Al$_{3}$Ru$_{2}$ [I4/mmm], vacancy-assisted bismuth migration, substitutional on the Al site, paired with an Al vacancy, chemical potentials limited by the elemental phases or spontaneous vacancy formation, competing compounds neglected | r2SCAN (remark: this method missed its lab check; an upper bound; diffusion in real samples may be far faster) | diffusion activation energy at the equilibrium vacancy concentration under Ru-rich conditions: 3.06 eV | diffusion activation energy at the equilibrium vacancy concentration under Al-rich conditions: 4.33 eV
CF/m-HfO$_{2}$(-111) (clean surface), undissociated, 0.76 molecules/nm² | rev-vdW-DF2//r²SCAN+rVV10 (remark: not checked against measurements; at best metastable, as a reacted form is lower in r2SCAN+rVV10; a bond of the surface opens) | adsorption energy E$_{ads}$ (negative = exothermic): -2.48 eV
the aqueous cleavage of the Si-O bond of Si(OH)3-OAl(OH)3⁻ (a cluster model of a silicate of Al) by F⁻, 3 further explicit waters, etchant at 1 mol/L, associative path | LC-ωPBE-D3(BJ)/SMD//B3LYP-D4 (remark: this method missed its lab check; continuum solvation is poor at so high a charge; includes the metal's uptake of water; the metal may hold too few waters; forms with a further bridge, which can be much lower, were left out) | relative Gibbs energy of intermediate 1 (adduct, 25 °C, separated reactants = 0): 68.3 kJ mol⁻¹ | Gibbs free energy change from the isolated reactants to the second transition state (hydrogen transfer) at 25 °C: 96.2 kJ mol⁻¹ | free energy of intermediate 2 (an adduct) with respect to the isolated reactants at 25 °C: 76.9 kJ mol⁻¹ | ΔG(TS3, Si–O cleavage) vs. separated reactants at 25 °C: 101.3 kJ mol⁻¹
hydroxylated α-cristobalite SiO$_{2}$(101) with 4.9 single silanols per nm², reaction O-SbCl2* + Se(SiMe3)2 → O-SbCl(Se(SiMe3))* + SiMe3Cl (ligand swap with a co-reactant; following O-H* + SbCl3 → O-SbCl2* + HCl; the grafted Sb is bonded to one O of the surface), A = 1.63 nm² per surface cell | transition-state theory on r²SCAN+rVV10 (remark: not checked against measurements; a higher saddle may lie on the way) | log₁₀ of the first-order rate constant for reaction from the adsorbed state, in s⁻¹, at 100 °C: -4.5 | log₁₀ of the first-order rate constant for reaction from the adsorbed state, in s⁻¹, at 200 °C: -1.1 | log₁₀ of the first-order rate constant for reaction from the adsorbed state, in s⁻¹, at 300 °C: 1.1 | log₁₀ of the first-order rate constant for reaction from the adsorbed state, in s⁻¹, at 400 °C: 2.6
Dy$_{2}$O$_{3}$ [Ia-3], copper atom occupying a dysprosium lattice site, site 8a, first coordination shell 6 × O, average site–O distance 2.28 Å | HSE06 (remark: this method missed its lab check) | lowest stable net charge: -2 e
bare Nb(110) surface, reaction SiH4 → SiH3* + H* (dissociative adsorption), A = 1.23 nm² per surface cell | r²SCAN+rVV10 (remark: this method missed its lab check on barriers; a lower path may exist; no saddle was found) | activation energy from the start of the reaction path: 0.00 eV
fluorinated (-111) facet of m-ZrO$_{2}$ carrying 18.0 F per square nanometre, reaction Zr(acnac)3* + F* → Zr vacancy + ZrF(acnac)3(g) (acnac = 4-iminopent-2-en-2-olate) at a top Zr atom (originally bonded to 6 F; already out on the surface, 6.4 Å from its lattice site), on a reconstructed surface, cell area 1.33 nm² | r²SCAN+rVV10 (remark: not checked against measurements; crowded by its periodic images; includes a rearrangement of the surface; the last uptake includes an O atom's return to its site; the surface has many rebuilt forms, and lower ones may exist; the surface is metastable, as it has a lower form) | desorption energy of the etching product: 3.89 eV
the reaction TiCpCl3* → Ti(cyclo[CCHCHCHCH])Cl3* + H* on Al-terminated Al3Ti(110) precovered with 2.9 CH3CH(CH2)CH3 per nm², 1.4 nm² cell | RPBE//rev-vdW-DF2 (remark: the layer rearranges into a higher form than its reference, and a lower one may exist; the search may have missed a lower arrangement of the layer) | ΔE$_{TS}$ relative to the clean surface (gas-phase reference for both): 1.38 eV
amorphous InGaZnO4 (cooled at 270 K/ps), O atom (neighbours Ga at 1.79 Å (which has 4 O), Zn at 2.01 Å (5 O), In at 2.06 Å (6 O)), defect-free, quenched sample 8, 1 eV broadening, energy scale calibrated to ZnO's measured peak | r²SCAN with half a core hole (remark: not checked against measurements; a learned potential made the glass) | peak absorption cross section at the oxygen K edge (1st peak out of 4): 0.99 Mb | σ$_{abs}$ at O K-edge peak 2 of 4: 0.93 Mb | oxygen K-edge X-ray absorption cross section at peak 3 of 4: 0.74 Mb | absolute height of the 4th of 4 oxygen K-edge XAS peaks: 0.70 Mb
Si [Fd-3m], interstitial Zr at the perfect screw dislocation, Burgers vector 1/2⟨110⟩, line along ⟨110⟩, core structure: glide set, reconstructed with a double period, one defect per 15.4 Å of line | r2SCAN (remark: this method missed its lab check) | binding energy to the dislocation (positive = attractive) at a Fermi level 0.21 eV above the VBM: 1.55 eV | binding energy to the dislocation (positive = attractive) at a Fermi level 0.57 eV above the VBM: 1.91 eV
single O atom adsorbed on monolayer 1T-HfS$_{2}$ | r²SCAN+rVV10 (remark: not checked against measurements; one such structure, met by chance) | adsorption energy from the free atom, once it has entered or rearranged the surface: -3.765 eV
SiO$_{2}$/Si(001) interface, O atom (bonded to 2 Si at 1.64 to 1.66 Å with an angle of 144°; 3.7 Å from the defect's centre; 0.4 Å into the Si from the interface) at a Si dangling bond (backed by three Si, a model of the Pb1 centre) with added S (charge +1; at the interface) in a stack | r²SCAN ΔSCF on HSE06 geometries (remark: atoms' shifts narrowly missed their lab check; one small model of the interface) | O 1s chemical shift relative to the same atom in the absence of the defect: 0.33 eV